First-principles data

* SnGeSeTe (R3m), +3% (0001) biaxial strain, out-of-plane dimension fixed: r2SCAN strain-induced change in total energy 15.58 meV per atom, mean in-plane normal stress in the tension-positive convention 2.766 GPa
* Hg7Se4Te3 (R3m): MACE-MPA-0 (machine-learned potential) formation energy -0.05 eV/atom
* Ba2RuInO6 (Fm-3m): HSE06 (remark: not the ground state) lattice parameter a 8.187 Å, density ρ 7.099 g/cm³, average nearest-neighbour interatomic distance 2.156 Å, shortest center-to-vertex distance in the In coordination polyhedron 2.148 Å, maximum first-shell bond length around indium 2.148 Å
* MgCd2HgTe4 (I-42m): PBEsol (remark: without LO-TO splitting) highest phonon wavenumber at q = 0 (without LO–TO splitting) 247 cm^-1